Computed values

Crystal	Space group	System	lab value	Functional	Remark	Result
orthorhombic Au9Li2Cu	Cmmm, orthorhombic	-	-	HSE06 hybrid DFT	doubtful: it includes the strain energy of another functional's geometry	ΔEf -0.2 eV/atom
Ti5Ge2Si3	P2/m	-	-	r2SCAN+rVV10	doubtful: it includes the strain energy of another functional's geometry	ΔEf -0.5 eV/atom
wurtzite cadmium(II) sulfide	-	-2% biaxial strain in the (10-10) plane	unstrained CdS (P63mc): electron mass 0.2 m_e (300 K)	DFT (PBEsol)	-	electron band mass 0.12 m0
cubic tantalum(IV) carbide	-	-0.8% biaxial strain in the (001) plane	unstrained TaC (rock-salt (B1), Fm-3m): density 14.53 g/cm³ (X-ray diffraction)	r2SCAN meta-GGA	-	crystallographic density Dx 14.57 g/cm³; avg. NN distance rNN 2.216 angstrom; shortest C–X distance (X in the first shell) 2.216 angstrom; distance from C to its farthest first-shell neighbor 2.239 angstrom; perpendicular strain ε⊥ along the (001) normal 0.232 %
monoclinic SnGe4Te5	C2/m, monoclinic	-	-	DFT (PBEsol)	-	ΔEf -0.1 eV/atom
ZrSnPtTe6	Cm	on the lattice of TiSnPtTe6	-	HSE06 hybrid DFT	-	calculated minimum vertical band gap 0.880 eV
triclinic MgPb3TeS2Se	P1, triclinic	at 1 GPa	-	HSE06 hybrid DFT	-	cell volume per atom 27 Å³/atom
trigonal InAl5As4Sb2	P3m1, trigonal	-	-	DFT (PBEsol)	-	calculated energy band gap 0.0 eV
tetragonal FePd8	I4/mmm, tetragonal	on the lattice of FeAu8	-	OFR2	-	N(E) within ~0.2 eV of EF 1.091 states/eV per atom; spin polarization near the Fermi level -36.85 %; highest spin moment of any atom 3.483 μB
RhMnNi2Se8	C2/m	-	-	rVV10	not the ground state	N(E) within ~0.4 eV of EF 0.485 states/eV per atom; spin polarization near the Fermi level -7.48 %; highest spin moment of any atom 2.845 μB
RuPt4NiAl4	Amm2	-	-	DFT (PBEsol)	-	ΔEf -0.6 eV/atom
CuSbF6	Fm-3m	-	-	r2SCAN meta-GGA	-	net spin moment 0.0 μ_B/atom
monoclinic Ag2TiS3	Cc, monoclinic	-	-	PET-OMat-S (machine-learned potential)	-	shear modulus (VRH average) 10.74 GPa; VRH Young's modulus 30.16 GPa; Poisson's ratio (Voigt–Reuss–Hill average) 0.404; isotropic aggregate VP 3.921 km s⁻¹; polycrystalline transverse sound velocity 1.576 km s⁻¹; Debye characteristic temperature from elastic data 186.8 K
rhombohedral bismuth nickel oxide (BiNiO3)	R-3c, rhombohedral	-	-	DFT (PBEsol)	-	cell volume per atom 11 Å³/atom
BaCeMn2O6	P4/mmm	-	-	r2SCAN meta-GGA	-	optical reflectance for 589 nm light 15.55 %; refractive index at 589 nm 1.532; extinction coefficient k at 589 nm 0.919; refractive index at 193 nm 1.955; extinction coefficient k at 193 nm 0.663
rhombohedral As4Te3	R-3m, rhombohedral	on the lattice of As4Se3	-	HSE06+D3(BJ)	-	N(E) within ~0.2 eV of EF 0.159 states/eV per atom